TiN(001)/LiF(001) interface
functional: r2SCAN+rVV10 with HSE06 band edges
Ec − EF at the interface: 4.40 eV

TaO2(100) (P4_2/mnm) contact on MgCN2(11-20) (R-3m), lattice match 4
functional: r2SCAN+rVV10 with HSE06 band edges
remark: this method failed a lab check: a barrier's change between two metals on one substrate
Ec − EF at the interface: 1.27 eV
EF − Ev at the interface: 3.76 eV

Pm-3m TiRe(111) on R-3m YOF(0001)
functional: r2SCAN+rVV10 with HSE06 band edges
remark: this method failed a lab check: a barrier's change between two metals on one substrate
Ec − EF at the interface: 2.70 eV
EF − Ev at the interface: 3.96 eV

Fm-3m Pt(111) on P21/c Ba2Bi2O5(100)
functional: r2SCAN+rVV10 with HSE06 band edges
remark: this method failed a lab check: a barrier's change between two metals on one substrate
Ec − EF at the interface: 1.31 eV
EF − Ev at the interface: 1.42 eV

Gd/GaSb(001) Schottky junction
functional: r2SCAN with HSE06 band edges
remark: this method failed a lab check: a barrier's change between two contacts on one III–V crystal; this method failed a lab check: a barrier's change between two nitrides or other such compounds on Si or Ge; 4f levels left out
Ec − EF at the interface: 0.0336 eV
EF − Ev at the interface: 0.504 eV

Ni(001) on Al2O3(100) (β-gallia structure)
functional: r2SCAN+rVV10 with HSE06 band edges
Ec − EF at the interface: 2.44 eV
measured: Ni on Al2O3: Schottky barrier for electrons = 3.5 eV (approximate, MOCVD film on GaN, reverse bias -1 V, thermal I-V activation energy)

Sc3InN(100) (Pm-3m) contact on SrCaSn(100) (Pnma)
functional: r2SCAN+rVV10 with HSE06 band edges
remark: this method failed a lab check: a barrier's change between two metals on one substrate
Ec − EF at the interface: -0.0634 eV
EF − Ev at the interface: 0.683 eV

CoSn(10-10) (P6/mmm) contact on AgGaSe2(110) (I-42d)
functional: r2SCAN+rVV10 with HSE06 band edges
remark: this method failed a lab check: a barrier's change between two metals on one substrate
Ec − EF at the interface: 0.353 eV
EF − Ev at the interface: 1.04 eV

TaMoN(001) (P4/nmm) contact on ZnGa2Te4(100) (I-4)
functional: r2SCAN+rVV10 with HSE06 band edges
remark: this method failed a lab check: a barrier's change between two metals on one substrate
Ec − EF at the interface: 1.36 eV
EF − Ev at the interface: 0.178 eV

Tl(0001)–1L ZrNCl interface
functional: r2SCAN+rVV10 with HSE06 band edges
remark: this method failed a lab check: a barrier's change between two contacts, against spectra
Ec − EF at the interface: 0.118 eV
EF − Ev at the interface: 2.76 eV

MoSi2(001) (I4/mmm) contact on La2O2Te(101) (I4/mmm), lattice match 2
functional: r2SCAN+rVV10 with HSE06 band edges
remark: this method failed a lab check: a barrier's change between two metals on one substrate
Ec − EF at the interface: 2.29 eV
EF − Ev at the interface: 0.323 eV

Yb/CdSe(10-10) Schottky junction
functional: r2SCAN with HSE06 band edges
remark: this method failed a lab check: a barrier's change between two contacts on one III–V crystal; this method failed a lab check: a barrier's change between two nitrides or other such compounds on Si or Ge
Ec − EF at the interface: -0.542 eV
EF − Ev at the interface: 1.96 eV

Cd(0001)/SnO2(110) interface
functional: r2SCAN+rVV10 with HSE06 band edges
Ec − EF at the interface: -0.590 eV

ZrH2(101) (I4/mmm) contact on AlAs(110) (F-43m)
functional: r2SCAN+rVV10 with HSE06 band edges
remark: this method failed a lab check: a barrier's change between two metals on one substrate
Ec − EF at the interface: 0.601 eV
EF − Ev at the interface: 1.38 eV

ThRh3(110) (Pm-3m) contact on CsBr(110) (Pm-3m)
functional: r2SCAN+rVV10 with HSE06 band edges
remark: this method failed a lab check: a barrier's change between two metals on one substrate
Ec − EF at the interface: 1.47 eV
EF − Ev at the interface: 4.09 eV

Cr(110)/MgF2(101) interface
functional: r2SCAN+rVV10 with HSE06 band edges
Ec − EF at the interface: 2.85 eV